DFT results

| compound | symmetry | system | theory | r2SCAN bandgap with only the r2SCAN-derived Hubbard U [eV] | experiment |
|---|---|---|---|---|---|
| LiNiFeCl6 | Pnn2 | element: Fe | r2SCAN+U (U by linear response) | 2.12 | - |
| TiOCl | Pmmn, no. 59 | element: Ti | r2SCAN+U (U by linear response) | 3.74 | band gap = 1.8 eV |
| NiMnCl₄ (nickel manganese chloride) | P2₁2₁2, no. 18 | element: Ni | r2SCAN+U (U by linear response) | 3.83 | - |
| LiFeF₄ (lithium iron fluoride) | I4₁md, no. 109 | element: Fe | r2SCAN+U (U by linear response) | 4.46 | - |